Simulation summary

formula  method  remark  result
a-Mo-N-Ti (33 at.% N and 20 at.% Ti, balance Mo)  DFT-r2SCAN  a learned potential made the glass; this method failed its lab check  thermal conductivity at 100 K 1.76 W m⁻¹ K⁻¹; thermal conductivity at 150 K 2.51 W m⁻¹ K⁻¹; thermal conductivity at 200 K 3.21 W m⁻¹ K⁻¹; thermal conductivity at 250 K 3.89 W m⁻¹ K⁻¹; thermal conductivity at 400 K 5.87 W m⁻¹ K⁻¹; thermal conductivity at 500 K 7.19 W m⁻¹ K⁻¹
Zr-Ti-Si amorphous alloy (33 at.% Ti and 11 at.% Si, balance Zr)  DFT-r2SCAN  a learned potential made the glass; this method failed its lab check  thermal conductivity at 600 K 9.38 W m⁻¹ K⁻¹
Cu-P-Ti amorphous alloy (23 at.% P and 13 at.% Ti, balance Cu)  DFT-r2SCAN  a learned potential made the glass; the alloy has partly unmixed; this method failed its lab check  thermal conductivity at 100 K 1.61 W m⁻¹ K⁻¹; thermal conductivity at 150 K 2.28 W m⁻¹ K⁻¹; thermal conductivity at 200 K 2.90 W m⁻¹ K⁻¹; thermal conductivity at 250 K 3.51 W m⁻¹ K⁻¹; thermal conductivity at 400 K 5.27 W m⁻¹ K⁻¹; thermal conductivity at 500 K 6.41 W m⁻¹ K⁻¹
amorphous Ta66N34  DFT-r2SCAN  a learned potential made the glass; some cells are partly ordered; this method failed its lab check  thermal conductivity at 100 K 1.40 W m⁻¹ K⁻¹; thermal conductivity at 150 K 1.95 W m⁻¹ K⁻¹; thermal conductivity at 200 K 2.48 W m⁻¹ K⁻¹; thermal conductivity at 250 K 3.01 W m⁻¹ K⁻¹; thermal conductivity at 400 K 4.61 W m⁻¹ K⁻¹; thermal conductivity at 500 K 5.71 W m⁻¹ K⁻¹